Computed values

At the optB88-vdW//r2SCAN+rVV10 level, the reaction O-[C5H15N2Si]* + MoCl5 → O-MoCl4* + [C5H15N2Si]Cl at a full inhibitor layer of tris(dimethylamino)(methyl)silane (bound by SiMe(NMe2)3 + H* → SiC5H15N2* + C2H7N; 1.4 per nm²), less one molecule per cell, on a-SiO<sub>2</sub> slab with 4.1 surface OH per nm² (1.45 nm² periodic slab model) (remark: not checked against measurements; one patch of a glass that a learned potential made; the slab has a lower form) shows a ΔE‡ relative to the separated reactants of 1.59 eV, an E<sub>a</sub> from the adsorbed state of 3.05 eV, a reaction energy with the products still adsorbed, referenced to the separated reactants of -0.39 eV and an energy of the separated products relative to the separated reactants of 0.52 eV.